compound & space group & system & theory & remark & result & experiment \\
\hline
SnF2 & P42/mnm & - & GGA-PBE & - & average nearest-neighbor distance ⟨d$_{NN}$⟩ 2.404 Å; lattice parameter along the a axis 5.552 Å; unit cell dimension c 3.855 Å; smallest separation between any tin atom and another atom 2.404 Å & - \\
ordered K$_{0.5}$Na$_{0.5}$HTe & Pm & - & MACE-MPA-0+D3(BJ) (machine-learned potential) & doubtful: it relaxed to a cell whose proportions differ from the given one's by over 8%; without LO-TO splitting & maximum zone-center phonon frequency (no LO-TO splitting) 2089 cm-1 & - \\
MoHfO$_5$ & Pm & -1.5% uniaxial strain along [100] & GGA-PBE & doubtful & CBM effective mass 1.03 m0 & - \\
Sn$_2$Ag$_3$Co$_3$ & Pmm2 & - & PET-OMat-S (machine-learned potential) & without LO-TO splitting & maximum zone-center phonon frequency (no LO-TO splitting) 190 cm-1 & - \\
InLiTe$_2$ & I$\bar{4}$2d & on the lattice of LiGaTe2 & GGA-PBEsol & - & C13 37.94 GPa; C33 45.08 GPa; C44 14.39 GPa; Poisson's ratio (Hill) 0.399; polycrystalline P-wave velocity 3.104 km/s; transverse elastic wave velocity in the polycrystal 1.271 km/s & - \\
wurtzite AlSb & - & - & GGA-PBE & - & bulk elastic modulus 49 GPa & AlSb (zincblende, F-43m): bulk modulus = 58.2 GPa \\
RbLaS2 & R-3m & -1% biaxial strain in the (0001) plane & PET-OMat-S (machine-learned potential) & - & strain energy 1.596 meV/atom; mean in-plane normal stress in the tension-positive convention -0.830 GPa & - \\
Sn$_3$Sr$_2$BaO$_9$ & P4/mmm & -1.5% biaxial strain in the (001) plane & GGA-PBE & - & hole eff. mass (directional harmonic avg.) 1.465 m0 & - \\
SnSiO4 & C2 & - & LDA & - & distance from tin to the closest atom in its first coordination shell 1.903 Å; maximum first-shell bond length around tin 1.933 Å & - \\
Ga$_2$Se$_3$ & R$\bar{3}$c & at 1 GPa & GGA-PBEsol & - & volume strain ε$_V$ -1.292 % & - \\
Sn$_2$CdGeO$_4$ & Cm & - & rev-vdW-DF2 & - & volume per atom 15.9 Å³/atom & - \\
InCo$_2$Zr$_2$ & P4/mbm & -1.5% uniaxial strain along [100] & GGA-PBEsol & - & computed band-gap energy 0.00 eV & - \\
RuTa4 & I4/mmm & at 3 GPa & r²SCAN & - & computed band-gap energy 0.00 eV & - \\
ordered Sn$_{0.5}$Ge$_{0.5}$STe$_{0.5}$Se$_{0.5}$ & - & two-dimensional (2D) nanosheet & rSCAN & - & vacuum work function 5.40 eV & - \\
Ru$_2$ThGe$_2$ & I4/mmm & - & LDA & - & formation energy -0.71 eV/atom & - \\
ordered KCl$_{0.75}$Br$_{0.25}$ & R$\bar{3}$m & - & PET-MAD-S 1.6 (machine-learned potential) & - & lowest Γ-point phonon frequency excluding acoustic modes (imaginary reported as negative) 53.67 cm-1 & - \\
Au$_5$Li$_3$ & P3m1 & - & PET-OMat-S (machine-learned potential) & without LO-TO splitting & maximum zone-center phonon frequency (no LO-TO splitting) 394 cm-1 & - \\
ordered W$_{0.75}$Mo$_{0.25}$Se$_2$ & P$\bar{6}$m2 & -1% biaxial strain in the (0001) plane & PBE+D3(BJ) & - & hole eff. mass (directional harmonic avg.) 0.951 m0; strain energy 3.015 meV/atom; mean in-plane normal stress in the tension-positive convention -2.392 GPa & - \\
ordered SnS$_{1.75}$Te$_{0.25}$ & R3m & - & LDA & - & formation energy -0.45 eV/atom & - \\
Cu2In2S3Se & C2 & -1.5% biaxial strain in the (001) plane & PBE+D3 & - & strain energy 3.086 meV/atom; mean in-plane normal stress in the tension-positive convention -1.400 GPa & - \\
VGeSi & I4mm & on the lattice of WGeSi & GGA-PBEsol & - & average nearest-neighbor distance ⟨d$_{NN}$⟩ 2.609 Å; mean distance between the vanadium site and the 10 closest atoms 2.656 Å & - \\
TaTi & P$\bar{6}$m2 & - & r²SCAN & - & density of states within about 0.2 eV of the Fermi energy 1.397 states/eV per atom; Fermi-surface average of v$_F$ 3.298 10⁵ m/s & - \\
ordered SnHf$_{0.5}$Zr$_{0.5}$O$_3$ & P4/mmm & - & GGA-PBE & - & lowest Γ-point phonon frequency excluding acoustic modes (imaginary reported as negative) -170.7 cm-1; average ε$_∞$ 7.534 & - \\
Sr2ZrTiO6 & P4mm & at 4 GPa & GGA-PBEsol & - & CBM effective mass 0.60 m0 & - \\
GeTe & - & two-dimensional (2D) nanosheet & GGA-PBEsol & - & lowest Γ-point phonon frequency excluding acoustic modes (imaginary reported as negative) 51.35 cm-1 & - \\
Ru$_3$SiGe$_4$ & P3m1 & - & PET-OMat-S (machine-learned potential) & - & volume per atom 18.1 Å³/atom & - \\
Pd & - & - & GGA-PBE & - & bulk elastic modulus 171 GPa & bulk modulus = 190 GPa (298 K) \\
ordered Si$_{0.5}$Sn$_{0.5}$ & P6$_3$/mmc & - & GGA-PBE & - & volume per atom 27.8 Å³/atom & - \\
lonsdaleite Ge & - & +1.6% uniaxial strain along [11-20] & GGA-PBEsol & - & lowest Γ-point phonon frequency excluding acoustic modes (imaginary reported as negative) 47.24 cm-1 & - \\
CdHgBeTe3 & P3m1 & - & GGA-PBE & - & volume per atom 31.6 Å³/atom & - \\
SnTi$_2$Ca$_3$O$_9$ & P4/mmm & - & GGA-PBEsol & - & formation energy -2.85 eV/atom & - \\
Sr3HfTi2O9 & P4/mmm & +1.2% uniaxial strain along [001] & r²SCAN & - & hole eff. mass (directional harmonic avg.) 1.434 m0; strain energy 1.631 meV/atom; uniaxial stress σ (positive in tension) 3.642 GPa & - \\